crystal, system, method, remark, result
decomposition of adsorbed CNCNC to adsorbed CNC and adsorbed CN on the Ni(111) surface, -, optB88-vdW//rev-vdW-DF2, not checked against measurements, reaction energy (each species adsorbed separately) -0.12 eV
"m-ZrO2(-111), clean surface", "etch step NF3(g) → 2 F (each on 1 Zr) + F (on 2 Zr) + N (on 1 O), which forms NO, where the NO is held as a cation (NF3 breaking its N-F bond), 1.33 nm² cell", rev-vdW-DF2//r²SCAN+rVV10, not checked against measurements, adsorption energy before reaction (negative if bound) -0.33 eV; reaction energy (from the separated reactants to the product) -5.13 eV
Al-terminated θ-CuAl2(110) with one adsorbed Cl atom per cell, "cut with its top layer 1.35 Å above the next (Al) layer, termination variant 1, 163 Å² surface cell", r2SCAN, not checked against measurements, fraction of reflected electrons that keep their in-plane wavevector 0.87; fraction of electrons reflected into another band 0.22
gas-phase negative ion formation via e⁻ + SbO2Cl → SbO2⁻ + Cl, -, r²SCAN-D4//ωB97X-D3(BJ), not checked against measurements, thermochemical threshold energy at 0 K -0.82 eV